SiHI2 adsorbed on Si-terminated PtSi(011) (axes b < a < c) precovered with 3.8 CH3 per nm², surface cell area 1.58 nm² by optB88-vdW//rev-vdW-DF2 (remark: the same calculation in rev-vdW-DF2 missed its lab check on clean surfaces) => formation energy (against HI(g), SiH4(g) and H2(g)) -2.75 eV, change in adsorption energy from the clean surface (positive if weaker) -0.03 eV
O_i defect in amorphous In-Zn oxide, cation ratio In:Zn = 5:1, site adopting a peroxide structure at charge 0, where one O sits 2.26 and 2.33 Å from two In and the other sits 2.06 Å from Zn and 2.29 and 2.36 Å from two In, electron chemical potential at the CBM, energies relative to ½O2 by r2SCAN (remark: a learned potential made the glass; not checked against measurements, and a related check on crystals missed; one site in one model; includes a lasting rearrangement of the glass) => formation energy (charge -2) -0.67 eV
V_O defect in the interface region of a-La2O3 on a-HfO2, 1.2 Å from interface 1 in a-La2O3, coordinated by 1 Hf and 3 La, EF at the a-La2O3 VBM, chemical potential referenced to O2 molecules by HSE06 (remark: one site in one model; not checked against measurements) => formation energy (charge +1) 2.92 eV, formation energy (charge 0) 6.54 eV, formation energy (charge -1) 10.86 eV, formation energy (charge -2) 15.42 eV
CH3N(CH3)CH2CH2NCH3 adsorbed on Al-terminated NiAl(100) by optB88-vdW//rev-vdW-DF2 (remark: the same calculation in rev-vdW-DF2 missed its lab check) => formation energy (against CH4(g), NH3(g) and H2(g)) 2.55 eV
atomic H adsorbed on Ru(10-15) precovered with 1.2 dmpd per nm², 1.69 nm² cell, dmpd: 2,4-dimethylpentadienyl by rev-vdW-DF2 (remark: this method missed its lab check on clean surfaces) => formation energy (against H2(g)) -0.64 eV
oxygen interstitial near the heterointerface of an amorphous HfO2 film on amorphous InGaZnO4, 5.9 Å into the amorphous InGaZnO4 from interface 2, bonded to 1 In + 1 O + 1 Zn at charge 0, bonded to 1 Ga + 1 In + 1 Zn at charge -2, Fermi level at the VBM of amorphous InGaZnO4, against O2 molecules by r2SCAN (remark: one site in one model; its depth differs with its charge; not checked against measurements) => formation energy (charge -1) 1.97 eV, formation energy (charge -2) 2.65 eV
CH2OH(ads) on Ir(111) with an initial EtCp coverage of 1.9 per nm², surface cell area 1.61 nm² by rev-vdW-DF2 (remark: this method missed its lab check on clean surfaces) => formation energy (against CH4(g), H2O(g) and H2(g)) 0.93 eV
single O vacancy in the near-interface region of an amorphous SiO2/(-201)-oriented β-Ga2O3 structure, 5.7 Å into the amorphous SiO2 from interface 1, at a site bonded to 2 Si, Fermi level at the VBM of β-Ga2O3, against O2 molecules by HISS (remark: one site in one model; not checked against measurements) => formation energy (charge +1) 4.39 eV, formation energy (charge 0) 5.89 eV
V_N near the Si3N4/GaN(1-100) interface, in a-Si3N4, 1.3 Å from interface 2, site bonded to 3 Si, EF at the GaN VBM, referenced to molecular N2 by r2SCAN (remark: one site in one model; not converged with the cell's size; not checked against measurements) => formation energy (charge +1) 0.02 eV, formation energy (charge -1) 6.32 eV
near-interface Si_C defect in SiO2/4H-SiC(11-20), 0.5 Å into the 4H-SiC from interface 1, at a site bonded to 4 Si, Fermi level at the VBM of 4H-SiC, against Si and graphite by r2SCAN (remark: one site in one model; not checked against measurements) => formation energy (charge +2) 2.87 eV, formation energy (charge 0) 3.66 eV
adsorbed SiH3 on Mo(321) with preadsorbed Cl at 7.2 atoms/nm², surface cell area 1.11 nm² by optB88-vdW//rev-vdW-DF2 (remark: the same calculation in rev-vdW-DF2 missed its lab check on clean surfaces) => formation energy (against SiH4(g) and H2(g)) -1.55 eV, change in adsorption energy from the clean surface (positive if weaker) 0.69 eV
N on O's site near the interface of amorphous Al2O3 on amorphous In3GaZn2O8, 6.9 Å into the amorphous In3GaZn2O8 from interface 1, at a site bonded to 1 Ga + 1 In + 2 Zn, Fermi level at the VBM of amorphous In3GaZn2O8, against N2 molecules and O2 molecules by r2SCAN (remark: one site in one model; includes a wider rearrangement of the stack; not converged with the cell's size; not checked against measurements) => formation energy (charge +5) 0.36 eV, formation energy (charge +3) 1.63 eV, formation energy (charge +2) 2.57 eV, formation energy (charge +1) 3.62 eV
O_i close to the Si(001)–Al2O3 boundary, 1.9 Å into the Si from interface 2, the lower (001) face of Si against Al2O3, bonded to 2 Si at charge 0, bonded to 2 Si at charge -2, Fermi level at the VBM of Si, against O2 molecules by HISS (remark: one site in one model; not checked against measurements) => formation energy (charge 0) -3.39 eV
chlorine interstitial (Cl_i) in a-In-Ga-Zn-O with In:Ga:Zn = 2:3:1, at a site where it relaxes in charge state -1 to a chloride ion with Cl–In bond lengths of 2.57, 2.65 and 2.76 Å, Fermi level at the CBM, relative to ½Cl2 by DD-PBE0 (remark: a learned potential made the glass; not checked against measurements; one site in one model) => formation energy (charge -1) -1.36 eV
an O vacancy near the interface of nitrided SiO2 on Si(001), 5.4 Å into the amorphous SiO2 from interface 1, at a site bonded to 2 Si, Fermi level at the VBM of Si, against O2 molecules by r2SCAN (remark: one site in one model; not checked against measurements) => formation energy (charge 0) 5.22 eV
AlH(hfac) adsorbed on Al/Cu-terminated θ-CuAl2(101), hfac: hexafluoroacetylacetonate by r²SCAN+rVV10//rev-vdW-DF2 (remark: the same calculation in rev-vdW-DF2 missed its lab check) => formation energy (against Al(s), H2O(g), CH4(g), HF(g) and H2(g)) 7.23 eV